Simulation summary

Ni3S2 in R32, (0001) surface, 7.0 Å film by r2SCAN meta-GGA => work function 5.35 eV